Relaxed structures from a DFT study of these cases:
- tricarbonyl(trimethylenemethane)ruthenium adsorbed on a full inhibitor layer of (dimethylamino)dimethyl(3,3,3-trifluoropropyl)silane (bound by SiMe2(C2H4CF3)(NMe2) + H* → SiC5H10F3* + C2H7N; 2.1 per nm²) on amorphous SiO2 with 4.1 OH per nm²
- the reaction O-H* + Ru(tmm)(CO)3 → O-Ru(CO)3(tmm·H)* (Ru(tmm)(CO)3 = tricarbonyl(trimethylenemethane)ruthenium) at a full inhibitor layer of (dimethylamino)dimethyl(3,3,3-trifluoropropyl)silane (bound by SiMe2(C2H4CF3)(NMe2) + H* → SiC5H10F3* + C2H7N; 2.1 per nm²) on amorphous SiO2 with 4.1 OH per nm²
- tricarbonyl(trimethylenemethane)ruthenium adsorbed on a full inhibitor layer of (dimethylamino)dimethyl(3,3,3-trifluoropropyl)silane (bound by SiMe2(C2H4CF3)(NMe2) + H* → SiC5H10F3* + C2H7N; 2.1 per nm²), less one molecule per cell, on amorphous SiO2 with 4.1 OH per nm²
- the reaction O-H* + Ru(tmm)(CO)3 → O-Ru(CO)3(tmm·H)* (Ru(tmm)(CO)3 = tricarbonyl(trimethylenemethane)ruthenium) at a full inhibitor layer of (dimethylamino)dimethyl(3,3,3-trifluoropropyl)silane (bound by SiMe2(C2H4CF3)(NMe2) + H* → SiC5H10F3* + C2H7N; 2.1 per nm²), less one molecule per cell, on amorphous SiO2 with 4.1 OH per nm²
- the reaction Ru(tmm)(CO)3 → Ru(tmm)(CO)2* + CO (Ru(tmm)(CO)3 = tricarbonyl(trimethylenemethane)ruthenium) at a full inhibitor layer of (dimethylamino)dimethyl(3,3,3-trifluoropropyl)silane (bound by SiMe2(C2H4CF3)(NMe2) + H* → SiC5H10F3* + C2H7N; 2.1 per nm²), less one molecule per cell, on amorphous SiO2 with 4.1 OH per nm²

They can include metastable forms and reference structures, such as a clean host or a free molecule. Learned potentials proposed many of the starting structures, and made any amorphous part.

A slab (C22F9H45O63RuSi32), relaxed in r2SCAN+rVV10 with the first 34 atoms held:
172
Lattice="12.0481 0 0 -0.1842 12.0409 0 0 0 30" pbc="T T F"
H 6.495 8.504 6
H 1.397 2.37 6.221
H 5.891 4.253 6.189
H 11.44 11.547 6.235
O 0.269 11.591 6.618
O 0.771 2.226 6.933
O 8.161 3.645 7.092
H 10.633 4.226 7.212
Si 6.606 3.958 7.436
Si 6.571 8.685 7.449
Si 0.771 0.764 7.654
O 7.192 10.182 7.744
H 2.94 4.14 7.884
Si 9.444 3.98 8.027
O 5.941 2.668 8.148
O 7.549 7.546 8.092
O 5.076 8.57 8.086
O 2.237 0.405 8.21
O 6.488 5.182 8.481
O 9.145 0.083 8.704
O 11.695 0.874 8.784
O 9.067 5.368 8.81
O 3.884 10.753 8.875
O 9.703 2.679 8.951
Si 7.654 6.183 8.968
Si 7.948 10.878 9.001
Si 3.326 0.06 9.346
Si 10.2 1.178 9.301
Si 4.285 9.267 9.312
O 8.806 9.659 9.647
O 2.968 8.441 9.835
O 6.863 11.426 10.101
O 5.329 9.28 10.562
O 2.308 11.819 10.685
Si 3.002 4.304 9.339
O 2.968 5.896 9.513
O 4.472 1.167 9.664
Si 5.369 2.518 9.675
O 4.378 3.749 9.987
O 1.786 3.609 10.159
O 7.322 6.429 10.541
Si 2.819 7.039 10.617
O 6.536 2.628 10.822
O 10.348 1.08 10.901
Si 9.224 9.459 11.199
O 1.396 6.823 11.38
O 10.728 9.968 11.4
O 11.737 3.257 11.606
O 4.12 7.049 11.607
Si 1.302 3.338 11.685
O 9.015 7.951 11.717
Si 7.135 11.462 11.702
O 9.073 3.144 11.81
Si 4.96 8.42 11.912
Si 10.476 2.311 11.958
Si 7.625 2.424 12.021
Si 7.658 7.094 11.974
Si 2.004 0.332 12.115
O 7.946 0.846 12.069
O 8.227 10.358 12.082
O 1.997 1.957 12.208
O 0.316 11.859 12.3
O 6.404 8.014 12.5
O 1.704 4.595 12.662
Si 11.468 10.586 12.692
O 5.893 11.227 12.71
O 3.959 9.283 12.847
Si 1.181 6.131 12.852
O 0.404 9.379 13.147
O 7.914 6.064 13.189
O 2.756 11.691 13.251
O 10.77 1.719 13.423
O 7.175 2.765 13.541
O 11.761 6.111 13.568
O 1.975 7.206 13.807
O 10.385 11.138 13.773
Si 3.374 10.351 13.914
Si 1.196 8.564 14.295
H 4.427 6.776 14.419
Si 6.015 11.213 14.355
Si 10.339 0.567 14.474
H 5.338 5.308 14.735
H 4.202 1.858 14.757
Si 8.266 6.396 14.755
O 9.693 7.17 14.785
O 6.342 0.664 14.896
O 8.837 0.987 14.893
Si 7.448 1.84 14.883
H 7.21 9.328 14.872
O 2.295 9.593 14.87
O 7.199 10.298 14.93
O 4.561 10.768 14.898
H 5.251 3.271 15.002
Si 11.226 6.749 14.997
H 3.521 3.448 15.113
C 4.78 6.114 15.215
F 1.457 2.145 15.298
C 4.345 2.77 15.329
O 0.071 8.086 15.345
O 7.194 7.474 15.372
F 11.658 3.256 15.494
F 1.506 4.301 15.524
O 8.4 5.084 15.651
H 3.89 5.69 15.676
O 11.234 0.513 15.816
H 7.844 4.276 15.781
C 0.862 3.169 15.944
O 7.215 2.777 16.149
O 11.389 5.822 16.285
Si 5.862 7.133 16.329
H 10.469 9.396 16.344
H 4.077 8.874 16.357
H 8.992 10.343 16.477
H 4.226 0.38 16.565
C 4.356 2.506 16.799
C 4.969 8.644 16.933
H 1.145 10.592 16.894
H 5.584 9.543 16.962
C 9.946 10.126 16.961
H 2.411 6.056 17.086
Si 10.97 11.653 17.203
C 4.26 1.196 17.278
H 4.867 4.53 17.291
C 0.958 3.02 17.437
H 1.698 7.599 17.546
H 1.454 0.084 17.718
H 0.734 1.976 17.654
H 2.006 3.184 17.691
C 4.649 3.561 17.716
C 0.681 11.204 17.673
H 7.013 5.439 17.812
Si 0.033 5.773 17.781
C 1.737 6.535 17.796
C 6.509 6.395 17.93
H 9.726 9.67 17.931
C 7.125 0.348 17.978
Ru 6.314 2.099 17.965
H 4.649 8.436 17.957
H 9.666 1.337 18.094
H 11.051 3.629 18.1
O 7.254 11.3 18.105
C 0.041 3.954 18.22
H 8.47 7.303 18.153
H 3.846 0.982 18.256
H 7.161 8.453 18.35
C 10.42 0.687 18.544
H 5.65 6.241 18.593
C 7.463 7.421 18.554
C 7.75 3.104 18.724
H 4.152 3.595 18.681
H 10.749 7.658 18.668
H 2.177 6.45 18.794
F 3.095 10.169 18.838
H 0.518 9.419 18.914
H 11.151 1.333 19.035
C 11.007 6.654 19.012
C 0.75 10.481 19.02
O 8.635 3.659 19.178
H 10.081 6.106 19.19
H 9.929 0.092 19.318
H 0.266 3.849 19.286
C 5.623 1.761 19.661
C 2.107 10.579 19.658
H 0.048 10.892 19.753
H 11.515 6.756 19.975
F 2.405 11.86 20.002
C 7.542 7.323 20.05
F 7.902 6.095 20.48
F 6.355 7.6 20.633
F 8.439 8.197 20.559
O 5.218 1.577 20.714
F 2.195 9.847 20.783

A slab (C15F9H39O60Si32), relaxed in r2SCAN+rVV10 with the first 34 atoms held:
155
Lattice="12.0481 0 0 -0.1842 12.0409 0 0 0 27.5" pbc="T T F"
H 6.495 8.504 6
H 1.397 2.37 6.221
H 5.891 4.253 6.189
H 11.44 11.547 6.235
O 0.269 11.591 6.618
O 0.771 2.226 6.933
O 8.161 3.645 7.092
H 10.633 4.226 7.212
Si 6.606 3.958 7.436
Si 6.571 8.685 7.449
Si 0.771 0.764 7.654
O 7.192 10.182 7.743
H 2.94 4.14 7.884
Si 9.444 3.98 8.027
O 5.941 2.668 8.148
O 7.549 7.546 8.092
O 5.076 8.57 8.086
O 2.237 0.405 8.21
O 6.488 5.182 8.481
O 9.145 0.083 8.704
O 11.695 0.874 8.784
O 9.067 5.368 8.81
O 3.884 10.753 8.875
O 9.703 2.679 8.951
Si 7.654 6.183 8.968
Si 7.948 10.878 9
Si 3.326 0.06 9.347
Si 10.2 1.178 9.301
Si 4.285 9.267 9.312
O 8.806 9.659 9.647
O 2.968 8.441 9.835
O 6.863 11.426 10.101
O 5.329 9.28 10.562
O 2.308 11.819 10.685
Si 3.018 4.3 9.333
O 3.026 5.897 9.461
O 4.478 1.161 9.662
Si 5.369 2.514 9.667
O 4.383 3.741 9.993
O 1.799 3.623 10.162
O 7.327 6.455 10.527
Si 2.857 7.022 10.576
O 6.565 2.64 10.776
O 10.343 1.075 10.903
Si 9.195 9.481 11.215
O 1.418 6.788 11.288
O 10.679 10.023 11.459
O 11.745 3.235 11.575
O 4.144 7.034 11.576
Si 1.314 3.313 11.68
O 9.019 7.971 11.742
Si 7.09 11.489 11.706
O 9.081 3.142 11.885
Si 4.976 8.401 11.919
O 7.967 0.856 12.014
Si 10.499 2.292 11.96
Si 7.603 2.419 12.003
Si 7.676 7.088 11.968
Si 2.015 0.295 12.137
O 8.154 10.348 12.105
O 1.998 1.929 12.197
O 0.316 11.848 12.336
O 6.416 7.972 12.515
O 1.68 4.579 12.662
O 5.845 11.362 12.727
Si 1.155 6.127 12.752
Si 11.434 10.613 12.76
O 4.002 9.24 12.885
O 7.964 5.972 13.08
O 2.753 11.587 13.236
O 11.684 6.169 13.33
O 0.304 9.379 13.258
O 10.791 1.764 13.449
O 7.052 2.766 13.483
H 9.323 3.872 13.627
H 5.103 5.875 13.638
O 1.924 7.176 13.747
O 10.349 11.199 13.829
Si 3.374 10.278 13.963
Si 1.141 8.499 14.33
H 7.913 10.278 14.285
H 4.938 4.296 14.401
Si 5.937 11.331 14.388
Si 10.268 0.644 14.503
O 9.308 4.242 14.52
C 4.815 5.368 14.559
Si 8.567 5.687 14.56
O 8.708 0.989 14.722
F 3.673 2.297 14.715
H 3.754 5.57 14.717
Si 7.358 1.886 14.852
Si 11.291 6.529 14.898
O 2.282 9.495 14.887
O 7.142 10.364 14.856
O 4.551 10.733 14.948
O 6.192 0.781 14.971
O 9.695 6.796 14.953
F 1.779 1.319 15.109
H 1.814 3.936 15.234
O 0.03 7.904 15.35
H 5.981 8.346 15.423
C 2.729 2.113 15.662
O 7.432 5.64 15.694
O 11.786 5.347 15.841
O 11.034 0.693 15.9
Si 5.814 5.959 16.003
C 2.141 3.411 16.135
H 7.601 3.712 16.093
O 7.293 2.8 16.169
H 10.225 9.629 16.201
C 5.619 7.777 16.281
H 1.039 11.248 16.349
H 4.566 8.034 16.427
H 2.956 3.988 16.578
F 3.302 1.405 16.653
H 0.284 2.482 16.691
H 8.828 10.547 16.771
C 9.857 10.265 17.009
C 0.981 3.215 17.109
H 6.174 8.133 17.152
H 5.257 3.938 17.297
Si 10.925 11.766 17.268
Si 0.012 4.79 17.378
C 0.698 11.319 17.385
C 5.378 4.996 17.547
H 9.841 3.747 17.572
H 1.867 6.395 17.707
H 0.626 9.159 17.67
H 1.433 0.126 17.802
H 4.402 5.362 17.889
H 9.83 9.662 17.92
H 2.205 9.875 17.976
H 1.342 2.813 18.061
C 1.129 10.034 18.089
C 10.402 4.482 18.156
H 9.827 5.413 18.18
C 1.006 6.064 18.296
H 7.354 4.694 18.408
H 9.494 1.148 18.461
H 0.406 6.948 18.524
C 10.497 0.768 18.675
C 6.391 5.131 18.681
H 11.15 1.626 18.844
H 6.568 6.176 18.952
H 10.475 4.113 19.181
H 1.383 5.676 19.245
H 10.451 0.197 19.603
C 0.852 10.031 19.565
F 5.745 3.113 19.74
F 11.568 10.039 19.83
C 5.942 4.431 19.936
F 1.356 8.937 20.167
F 1.372 11.104 20.189
F 4.778 4.934 20.405
F 6.85 4.555 20.924

A slab (C22F9H45O63RuSi32), relaxed in r2SCAN+rVV10 with the first 34 atoms held:
172
Lattice="12.0481 0 0 -0.1842 12.0409 0 0 0 30" pbc="T T F"
H 6.495 8.504 6
H 1.397 2.37 6.221
H 5.891 4.253 6.189
H 11.44 11.547 6.236
O 0.269 11.591 6.618
O 0.771 2.226 6.933
O 8.161 3.645 7.092
H 10.633 4.226 7.212
Si 6.606 3.958 7.436
Si 6.571 8.685 7.449
Si 0.771 0.764 7.654
O 7.192 10.182 7.744
H 2.94 4.14 7.884
Si 9.444 3.98 8.027
O 5.941 2.668 8.148
O 7.549 7.546 8.092
O 5.076 8.57 8.086
O 2.237 0.405 8.21
O 6.488 5.182 8.481
O 9.145 0.083 8.704
O 11.695 0.874 8.784
O 9.067 5.368 8.81
O 3.884 10.753 8.875
O 9.703 2.679 8.951
Si 7.654 6.183 8.968
Si 7.948 10.878 9.001
Si 3.326 0.06 9.346
Si 10.2 1.178 9.301
Si 4.285 9.267 9.312
O 8.806 9.659 9.647
O 2.968 8.441 9.835
O 6.863 11.426 10.101
O 5.329 9.28 10.562
O 2.308 11.819 10.685
Si 3.012 4.307 9.33
O 3.004 5.901 9.478
O 4.476 1.164 9.662
Si 5.363 2.519 9.665
O 4.378 3.747 9.989
O 1.791 3.618 10.141
O 7.326 6.456 10.525
Si 2.843 7.03 10.592
O 6.556 2.65 10.778
O 10.349 1.08 10.901
Si 9.193 9.49 11.22
O 1.409 6.802 11.323
O 10.671 10.036 11.491
O 11.741 3.263 11.556
O 4.134 7.041 11.587
Si 1.312 3.318 11.66
O 9.021 7.976 11.737
Si 7.093 11.498 11.708
Si 10.498 2.314 11.936
O 9.079 3.159 11.855
Si 4.978 8.403 11.922
O 7.97 0.869 12.003
Si 7.606 2.431 11.994
Si 7.68 7.091 11.963
Si 2.013 0.295 12.135
O 8.155 10.358 12.109
O 1.983 1.928 12.168
O 0.318 11.843 12.347
O 6.419 7.97 12.51
O 1.705 4.575 12.645
O 5.856 11.379 12.741
Si 1.172 6.118 12.786
Si 11.436 10.616 12.791
O 4.018 9.251 12.896
O 7.976 5.967 13.064
O 2.756 11.59 13.233
O 0.297 9.372 13.283
O 10.789 1.793 13.424
O 11.728 6.1 13.432
O 7.074 2.781 13.481
H 5.273 5.651 13.528
H 9.367 3.884 13.587
O 1.94 7.178 13.772
O 10.383 11.226 13.885
Si 3.381 10.288 13.969
H 4.91 4.179 14.421
Si 1.148 8.5 14.353
H 7.974 10.403 14.438
Si 5.94 11.354 14.401
Si 10.29 0.695 14.504
F 3.622 2.201 14.46
O 9.36 4.246 14.483
C 4.878 5.268 14.471
H 3.833 5.581 14.528
Si 8.596 5.677 14.535
O 8.715 0.984 14.714
Si 7.379 1.903 14.848
F 1.668 1.381 14.949
O 9.699 6.808 14.933
O 2.291 9.504 14.894
O 7.133 10.389 14.906
O 6.199 0.811 14.977
Si 11.295 6.523 14.977
O 4.552 10.758 14.956
H 1.86 3.965 15.064
H 5.98 8.249 15.108
C 2.706 2.1 15.445
O 0.044 7.907 15.381
O 7.46 5.592 15.669
O 11.06 0.851 15.89
C 2.252 3.44 15.939
Si 5.835 5.938 15.912
O 11.676 5.399 16.04
C 5.641 7.771 16.028
H 7.611 3.725 16.112
O 7.33 2.801 16.175
H 4.594 8.044 16.186
H 3.143 3.973 16.273
H 0.932 11.227 16.298
F 3.26 1.349 16.414
H 9.907 9.928 16.478
H 0.41 2.659 16.729
H 6.228 8.197 16.845
C 1.212 3.333 17.046
H 2.355 6.46 16.965
H 8.684 11.092 17.008
C 9.672 10.679 17.237
H 5.35 3.994 17.341
C 0.648 11.336 17.349
Si 10.949 12.028 17.32
Si 0.419 4.977 17.441
H 5.282 0.581 17.494
C 5.347 5.078 17.497
H 1.52 0.049 17.745
H 4.311 5.371 17.701
H 0.172 9.241 17.707
C 1.689 6.277 17.814
H 1.892 9.609 17.803
H 1.663 2.907 17.948
C 8.901 7.475 17.869
O 10.024 7.531 17.95
C 0.894 9.993 18.034
H 1.209 7.224 18.063
H 9.601 10.181 18.204
H 7.581 0.931 18.383
H 9.906 1.799 18.446
C 5.009 0.158 18.455
H 10.335 4.304 18.508
H 7.229 5.076 18.595
H 3.77 12.024 18.627
C 10.766 1.173 18.698
C 6.2 5.423 18.714
H 2.305 6.001 18.673
C 11.263 4.774 18.841
H 11.612 1.829 18.901
H 6.238 6.5 18.894
O 3.998 8.337 18.996
C 4.845 9.12 18.954
Ru 6.151 10.469 19.023
C 7.259 0.471 19.313
H 11.02 5.725 19.313
C 0.805 10.062 19.53
C 5.866 0.365 19.568
H 10.535 0.636 19.618
H 11.696 4.132 19.612
F 5.656 3.443 19.896
C 7.459 9.462 19.935
F 11.639 10.498 19.947
C 5.671 4.791 19.974
H 7.942 0.543 20.149
F 1.005 8.864 20.104
F 1.717 10.912 20.056
F 4.404 5.178 20.241
O 8.229 8.903 20.584
C 5.373 11.536 20.687
H 4.335 11.308 20.895
F 6.418 5.117 21.045
H 6.034 11.541 21.545

A slab (C21F9H45O62RuSi32), relaxed in r2SCAN+rVV10 with the first 34 atoms held:
170
Lattice="12.0481 0 0 -0.1842 12.0409 0 0 0 30" pbc="T T F"
H 6.495 8.504 6
H 1.397 2.37 6.221
H 5.891 4.253 6.189
H 11.44 11.547 6.235
O 0.269 11.591 6.618
O 0.771 2.226 6.933
O 8.161 3.645 7.092
H 10.633 4.226 7.212
Si 6.606 3.958 7.436
Si 6.571 8.685 7.449
Si 0.771 0.764 7.654
O 7.192 10.182 7.744
H 2.94 4.14 7.884
Si 9.444 3.98 8.027
O 5.941 2.668 8.148
O 7.549 7.546 8.092
O 5.076 8.57 8.086
O 2.237 0.405 8.21
O 6.488 5.182 8.481
O 9.145 0.083 8.704
O 11.695 0.874 8.784
O 9.067 5.368 8.81
O 3.884 10.753 8.875
O 9.703 2.679 8.951
Si 7.654 6.183 8.968
Si 7.948 10.878 9.001
Si 3.326 0.06 9.346
Si 10.2 1.178 9.301
Si 4.285 9.267 9.312
O 8.806 9.659 9.647
O 2.968 8.441 9.835
O 6.863 11.426 10.101
O 5.329 9.28 10.562
O 2.308 11.819 10.685
Si 3.019 4.298 9.333
O 3.023 5.894 9.461
O 4.478 1.161 9.662
Si 5.37 2.513 9.667
O 4.387 3.742 9.993
O 1.805 3.612 10.164
O 7.327 6.451 10.529
Si 2.854 7.021 10.575
O 6.566 2.632 10.778
O 10.343 1.081 10.903
Si 9.195 9.476 11.215
O 1.414 6.785 11.287
O 10.679 10.016 11.458
O 11.746 3.241 11.574
O 4.143 7.031 11.574
Si 1.316 3.312 11.683
O 9.015 7.967 11.744
Si 7.093 11.488 11.704
O 9.077 3.146 11.889
Si 4.973 8.4 11.915
O 7.974 0.852 12.019
Si 10.497 2.3 11.959
Si 7.603 2.414 12.008
Si 7.67 7.086 11.972
Si 2.014 0.293 12.138
O 8.153 10.344 12.104
O 1.994 1.927 12.211
O 0.316 11.843 12.336
O 6.412 7.976 12.514
O 1.688 4.579 12.661
O 5.841 11.362 12.717
Si 1.157 6.125 12.753
Si 11.429 10.611 12.761
O 3.995 9.239 12.88
O 7.947 5.978 13.096
O 2.753 11.586 13.237
O 11.689 6.155 13.339
O 0.295 9.379 13.272
O 10.79 1.773 13.447
O 7.047 2.752 13.488
H 9.303 3.879 13.667
O 1.923 7.182 13.739
O 10.338 11.204 13.817
H 5.007 6.236 13.883
Si 3.369 10.274 13.96
Si 1.139 8.497 14.336
H 7.906 10.247 14.25
Si 5.939 11.319 14.373
Si 10.279 0.647 14.5
H 4.802 4.607 14.523
O 9.262 4.25 14.559
Si 8.553 5.713 14.579
O 8.722 0.994 14.745
F 3.777 2.371 14.801
C 4.746 5.668 14.776
O 7.141 10.34 14.829
Si 7.359 1.877 14.86
Si 11.293 6.52 14.905
O 9.701 6.81 14.941
O 2.283 9.492 14.891
O 4.556 10.718 14.942
O 6.205 0.759 14.977
H 3.707 5.906 15.017
F 1.941 1.292 15.218
H 1.834 3.92 15.239
O 0.04 7.891 15.359
C 2.835 2.163 15.749
O 7.438 5.709 15.732
H 6.097 8.527 15.806
O 11.085 0.689 15.875
O 11.765 5.335 15.854
H 7.655 3.677 16.111
O 7.272 2.794 16.172
C 2.172 3.445 16.164
Si 5.873 6.066 16.19
H 10.348 9.603 16.211
H 1.068 11.204 16.429
H 2.951 4.078 16.595
C 5.807 7.876 16.631
H 8.887 10.512 16.604
H 0.324 2.491 16.714
F 3.436 1.528 16.77
H 4.795 8.149 16.946
C 9.89 10.26 16.954
C 1.011 3.233 17.132
H 5.265 3.971 17.254
H 6.791 11.298 17.309
Si 10.928 11.776 17.256
Si 0.05 4.813 17.396
H 6.57 8.038 17.434
H 4.303 10.98 17.482
C 0.682 11.277 17.45
C 5.464 4.973 17.649
H 1.925 6.416 17.608
H 9.875 3.805 17.69
H 0.37 9.138 17.723
H 1.449 0.037 17.916
H 9.773 9.688 17.878
H 2.02 9.659 18.028
H 1.376 2.841 18.087
H 4.527 5.333 18.093
C 0.972 9.946 18.145
C 10.469 4.539 18.242
C 1.09 6.099 18.24
H 7.506 4.595 18.323
H 9.908 5.477 18.285
H 9.478 1.217 18.355
C 6.847 11.136 18.38
H 0.502 6.987 18.477
C 4.443 10.82 18.546
C 10.455 0.803 18.624
C 6.532 4.869 18.735
H 11.128 1.64 18.82
H 7.796 11.355 18.851
Ru 5.935 9.182 19.032
F 6.104 2.587 19.221
H 1.507 5.733 19.182
H 3.554 10.812 19.162
C 5.661 11.231 19.156
H 10.578 4.179 19.267
H 6.658 5.811 19.274
H 10.343 0.244 19.554
C 0.696 9.969 19.622
C 7.53 8.404 19.661
C 6.199 3.818 19.763
C 4.734 7.952 19.823
F 11.423 10.115 19.888
O 8.521 8.005 20.093
F 1.092 8.834 20.224
F 1.326 10.987 20.247
O 3.993 7.246 20.347
F 5.024 4.066 20.377
C 5.818 10.736 20.504
F 7.145 3.755 20.721
H 6.753 10.924 21.018
H 4.942 10.676 21.138

A slab (C17F6H36O63RuSi31), relaxed in r2SCAN+rVV10 with the first 34 atoms held:
154
Lattice="12.0481 0 0 -0.1842 12.0409 0 0 0 27.5" pbc="T T F"
H 6.495 8.504 6
H 1.397 2.37 6.221
H 5.891 4.253 6.189
H 11.44 11.547 6.235
O 0.269 11.591 6.618
O 0.771 2.226 6.933
O 8.161 3.645 7.092
H 10.633 4.226 7.212
Si 6.606 3.958 7.436
Si 6.571 8.685 7.449
Si 0.771 0.764 7.654
O 7.192 10.182 7.743
H 2.94 4.14 7.884
Si 9.444 3.98 8.027
O 5.941 2.668 8.148
O 7.549 7.546 8.092
O 5.076 8.57 8.086
O 2.237 0.405 8.21
O 6.488 5.182 8.481
O 9.145 0.083 8.704
O 11.695 0.874 8.784
O 9.067 5.368 8.81
O 3.884 10.753 8.875
O 9.703 2.679 8.951
Si 7.654 6.183 8.968
Si 7.948 10.878 9
Si 3.326 0.06 9.347
Si 10.2 1.178 9.301
Si 4.285 9.267 9.312
O 8.806 9.659 9.647
O 2.968 8.441 9.835
O 6.863 11.426 10.101
O 5.329 9.28 10.562
O 2.308 11.819 10.685
Si 3.025 4.3 9.333
O 3.02 5.894 9.471
O 4.474 1.164 9.661
Si 5.371 2.512 9.669
O 4.395 3.748 9.992
O 1.817 3.601 10.159
O 7.32 6.454 10.525
Si 2.849 7.025 10.582
O 6.556 2.619 10.791
O 10.34 1.078 10.899
Si 9.186 9.478 11.218
O 1.408 6.791 11.291
O 11.74 3.254 11.537
O 10.66 10.031 11.482
O 4.133 7.04 11.587
Si 1.309 3.316 11.673
O 9.011 7.968 11.741
Si 7.084 11.492 11.708
Si 10.488 2.319 11.925
O 9.068 3.157 11.854
Si 4.968 8.407 11.924
O 7.98 0.848 12.033
Si 7.607 2.411 12.011
Si 7.668 7.083 11.967
Si 2.005 0.293 12.134
O 8.139 10.339 12.109
O 1.971 1.928 12.221
O 0.307 11.842 12.328
O 6.408 7.966 12.517
O 1.675 4.578 12.654
O 5.835 11.368 12.721
Si 1.148 6.126 12.756
Si 11.428 10.613 12.779
O 3.994 9.258 12.882
O 7.969 5.961 13.069
O 11.678 6.151 13.339
O 0.286 9.372 13.275
O 2.726 11.599 13.252
O 10.778 1.797 13.41
O 7.089 2.754 13.502
H 5.158 5.535 13.483
H 9.313 3.854 13.689
O 1.92 7.176 13.746
O 10.379 11.231 13.868
Si 3.36 10.287 13.971
H 7.835 10.193 14.147
Si 1.131 8.492 14.345
H 4.925 4.057 14.419
C 4.816 5.143 14.442
Si 5.937 11.323 14.387
Si 10.306 0.691 14.503
H 3.75 5.376 14.515
O 9.255 4.235 14.574
Si 8.537 5.695 14.568
O 8.768 1.024 14.817
O 7.151 10.343 14.81
Si 7.387 1.883 14.882
Si 11.283 6.509 14.909
O 2.27 9.497 14.889
O 4.54 10.752 14.943
O 6.23 0.771 14.965
F 3.486 1.971 14.98
O 9.686 6.783 14.957
H 1.255 3.229 15.204
H 5.788 8.27 15.211
O 0.032 7.875 15.359
O 7.374 5.708 15.671
O 11.768 5.309 15.842
H 0.038 0.719 15.878
O 11.132 0.852 15.874
Si 5.719 5.894 15.879
F 1.934 0.812 15.96
C 5.367 7.705 16.044
C 2.69 1.961 16.064
C 1.831 3.191 16.133
H 2.526 4.037 16.105
H 4.289 7.888 16.063
H 9.219 9.488 16.127
O 7.251 2.796 16.194
H 7.683 3.657 16.177
H 10.743 10.357 16.684
C 9.89 9.74 16.937
H 5.784 8.136 16.958
F 3.469 1.796 17.137
H 5.278 3.916 17.271
H 0.218 2.411 17.351
C 0.918 3.25 17.356
Si -0.071 4.846 17.425
C 5.272 4.993 17.455
H 9.77 3.788 17.625
H 8.102 7.893 17.609
O 6.119 11.092 17.575
H 4.241 5.269 17.709
H 1.862 6.342 17.78
C 9.996 8.844 18.046
C 7.144 10.847 18.021
H 9.704 5.505 18.087
C 10.293 4.586 18.16
H 1.511 3.165 18.272
C 0.904 6.177 18.282
H 0.366 7.128 18.281
H 7.221 5.025 18.427
C 8.778 8.185 18.404
C 6.187 5.316 18.634
C 9.699 0.145 18.842
Ru 8.833 10.401 18.793
O 10.133 1.203 18.881
H 6.189 6.384 18.87
H 11.652 9.928 18.935
C 10.777 9.325 19.143
H 10.339 4.297 19.213
H 1.117 5.91 19.32
H 8.752 7.584 19.306
F 5.813 3.261 19.75
C 5.782 4.598 19.893
H 10.801 8.751 20.061
F 4.527 4.922 20.277
C 8.212 10.356 20.606
F 6.599 4.907 20.921
O 7.867 10.296 21.694
